Simulation summary

amorphous SiO2 surface bearing 4.1 OH groups per nm², reaction O-H* + Hf(OtBu)4 → O-Hf(OtBu)3* + tBuOH (Hf(OtBu)4 = tetrakis(tert-butoxo)hafnium) at a full inhibitor layer of (dimethylamino)trimethylsilane (bound by SiMe3(NMe2) + H* → SiC3H9* + C2H7N; 2.8 per nm²), 1.45 nm² supercell, gas pressure 10 Pa | transition-state theory on ωB97M-V//r²SCAN+rVV10 (remark: not checked against measurements; from a constrained structure, not a true saddle; one patch of a glass that a learned potential made; the slab has a lower form; with estimated vibrations) | log10 of the net rate per site in s⁻¹, ignoring competing reactions (150 °C) -19.9 | log10 of the net rate per site in s⁻¹, ignoring competing reactions (250 °C) -17.7 | log10 of the net rate per site in s⁻¹, ignoring competing reactions (350 °C) -16.2
wurtzite AlN, H interstitial (H_{i}), charge 0, spin 1/2, about C3v symmetry, nucleus: Al with 4 N at 1.89 Å, 3.8 Å from the atom with the most spin, mean of 3 alike | DFT-HSE06 (remark: this charge is never the stable one; the isotropic part lacks core polarization) | principal ²⁷Al hyperfine value (smallest in size) 2.28 MHz | principal ²⁷Al hyperfine value (middle in size) 2.56 MHz | principal ²⁷Al hyperfine value (largest in size) 4.18 MHz